Calculated properties

Q: What does binary-encounter-Bethe (BEB) theory on G0W0 levels//ωB97X-D3(BJ) give for gaseous AlH(NMe2)2 (name: bis(dimethylamido)hydridoaluminium) (remark: not checked against measurements)?
A: The total electron impact ionisation cross-section at 10 eV is 0.479 Å², the total electron impact ionisation cross-section at 12 eV is 1.25 Å², the total electron impact ionisation cross-section at 15 eV is 3.28 Å², the total electron impact ionisation cross-section at 20 eV is 7.95 Å², the total electron impact ionisation cross-section at 30 eV is 14.6 Å² and the total electron impact ionisation cross-section at 50 eV is 19.8 Å².

Q: What does binary-encounter-Bethe (BEB) theory on G0W0 levels//ωB97X-D3(BJ) give for gaseous BBr3(NHMe2) (name: tribromo(dimethylamine)boron) (remark: not checked against measurements)?
A: The total electron impact ionisation cross-section at 10 eV is 0.138 Å², the total electron impact ionisation cross-section at 12 eV is 1.88 Å², the total electron impact ionisation cross-section at 15 eV is 5.23 Å², the total electron impact ionisation cross-section at 20 eV is 10.8 Å², the total electron impact ionisation cross-section at 30 eV is 18.0 Å² and the total electron impact ionisation cross-section at 50 eV is 23.2 Å².

Task: estimate the binary-encounter-Bethe (BEB) theory on G0W0 levels//ωB97X-D3(BJ) result for gaseous Si(SiMe3)Cl2 (name: dichloro(trimethylsilyl)silicon) (remark: not checked against measurements).
Answer: total electron impact ionisation cross-section at 10 eV 0.308 Å², total electron impact ionisation cross-section at 12 eV 0.999 Å², total electron impact ionisation cross-section at 15 eV 3.72 Å², total electron impact ionisation cross-section at 20 eV 9.60 Å², total electron impact ionisation cross-section at 30 eV 17.3 Å² and total electron impact ionisation cross-section at 50 eV 22.8 Å²

Task: estimate the binary-encounter-Bethe (BEB) theory on Hartree-Fock orbitals with an ωB97M-V threshold result for gaseous V(vinyl)Cl3 (name: trichloro(vinyl)vanadium) (remark: not checked against measurements; its ionization threshold is unsure).
Answer: total electron impact ionisation cross-section at 10 eV 0.0646 Å² and total electron impact ionisation cross-section at 12 eV 0.218 Å²

Task: estimate the binary-encounter-Bethe (BEB) theory on G0W0 levels//ωB97X-D3(BJ) result for gaseous FeCl(CO) (name: carbonylchloroiron) (remark: not checked against measurements).
Answer: total electron impact ionisation cross-section at 10 eV 0.104 Å², total electron impact ionisation cross-section at 12 eV 0.557 Å², total electron impact ionisation cross-section at 15 eV 1.71 Å², total electron impact ionisation cross-section at 20 eV 3.58 Å², total electron impact ionisation cross-section at 30 eV 6.51 Å² and total electron impact ionisation cross-section at 50 eV 9.17 Å²

Q: What does binary-encounter-Bethe (BEB) theory on G0W0 levels//ωB97X-D3(BJ) give for gaseous In(MeCp) (name: (methylcyclopentadienyl)indium) (remark: not checked against measurements)?
A: The total electron impact ionisation cross-section at 10 eV is 1.00 Å², the total electron impact ionisation cross-section at 12 eV is 2.28 Å², the total electron impact ionisation cross-section at 15 eV is 4.60 Å², the total electron impact ionisation cross-section at 20 eV is 8.80 Å², the total electron impact ionisation cross-section at 30 eV is 14.6 Å² and the total electron impact ionisation cross-section at 50 eV is 19.2 Å².

Q: What does binary-encounter-Bethe (BEB) theory on G0W0 levels//ωB97X-D3(BJ) give for gaseous InH3(OMe2) (name: (dimethyl ether)trihydridoindium) (remark: not checked against measurements)?
A: The total electron impact ionisation cross-section at 10 eV is 0.0247 Å², the total electron impact ionisation cross-section at 12 eV is 0.774 Å², the total electron impact ionisation cross-section at 15 eV is 2.16 Å², the total electron impact ionisation cross-section at 20 eV is 4.94 Å², the total electron impact ionisation cross-section at 30 eV is 9.09 Å² and the total electron impact ionisation cross-section at 50 eV is 12.6 Å².

Q: What does binary-encounter-Bethe (BEB) theory on G0W0 levels//ωB97X-D3(BJ) give for gaseous PHMe2 (name: dimethylphosphine) (remark: not checked against measurements)?
A: The total electron impact ionisation cross-section at 10 eV is 0.184 Å², the total electron impact ionisation cross-section at 12 eV is 0.624 Å², the total electron impact ionisation cross-section at 15 eV is 1.79 Å², the total electron impact ionisation cross-section at 20 eV is 4.38 Å², the total electron impact ionisation cross-section at 30 eV is 7.92 Å² and the total electron impact ionisation cross-section at 50 eV is 10.5 Å².

Task: estimate the binary-encounter-Bethe (BEB) theory on Hartree-Fock orbitals with an ωB97M-V threshold result for gaseous MgCpCl (name: chloro(cyclopentadienyl)magnesium) (remark: not checked against measurements).
Answer: total electron impact ionisation cross-section at 10 eV 0.248 Å², total electron impact ionisation cross-section at 12 eV 1.07 Å², total electron impact ionisation cross-section at 15 eV 2.94 Å², total electron impact ionisation cross-section at 20 eV 6.46 Å², total electron impact ionisation cross-section at 30 eV 11.4 Å² and total electron impact ionisation cross-section at 50 eV 15.3 Å²

Task: estimate the binary-encounter-Bethe (BEB) theory on G0W0 levels//ωB97X-D3(BJ) result for gaseous InMe2(dmae) (name: (2-dimethylaminoethoxo)dimethylindium) (remark: not checked against measurements).
Answer: total electron impact ionisation cross-section at 10 eV 0.385 Å², total electron impact ionisation cross-section at 12 eV 1.42 Å², total electron impact ionisation cross-section at 15 eV 3.87 Å², total electron impact ionisation cross-section at 20 eV 9.49 Å², total electron impact ionisation cross-section at 30 eV 17.9 Å² and total electron impact ionisation cross-section at 50 eV 25.1 Å²

Q: What does binary-encounter-Bethe (BEB) theory on G0W0 levels//ωB97X-D3(BJ) give for gaseous CrI (name: chromium monoiodide) (remark: not checked against measurements)?
A: The total electron impact ionisation cross-section at 10 eV is 0.763 Å², the total electron impact ionisation cross-section at 12 eV is 2.27 Å², the total electron impact ionisation cross-section at 15 eV is 4.20 Å², the total electron impact ionisation cross-section at 20 eV is 6.46 Å², the total electron impact ionisation cross-section at 30 eV is 9.03 Å² and the total electron impact ionisation cross-section at 50 eV is 10.5 Å².

Task: estimate the binary-encounter-Bethe (BEB) theory on G0W0 levels//ωB97X-D3(BJ) result for gaseous GeCl2(OiPr) (name: dichloro(isopropoxo)germanium) (remark: not checked against measurements).
Answer: total electron impact ionisation cross-section at 10 eV 0.0632 Å², total electron impact ionisation cross-section at 12 eV 0.362 Å², total electron impact ionisation cross-section at 15 eV 2.51 Å², total electron impact ionisation cross-section at 20 eV 7.18 Å², total electron impact ionisation cross-section at 30 eV 13.8 Å² and total electron impact ionisation cross-section at 50 eV 19.2 Å²